Compound, Case, Theory, Remark, IR intensity per cell from the dynamic dipole normal to the surface [km/mol]
"SiO2 (amorphous, surface OH: 4.1 nm⁻²)", "band of the bend of OH bonded to Si (mixed with the rock of CH3 bonded to C; rock of CH3 bonded to N; the highest in wavenumber of 3 such; 2 modes per cell) at the reacting site before the step (O)2Hf(NEtMe)2* + H2O → (O)2Hf(NEtMe)(OH)* + HNEtMe (earlier: Hf(NEtMe)4 binds at O-H and loses NEtMe as HNEtMe, then the grafted group loses NEtMe as HNEtMe to another O-H), cell area 1.5 nm²", rev-vdW-DF2, "not checked against measurements; one small patch, and a learned potential made the glass", 28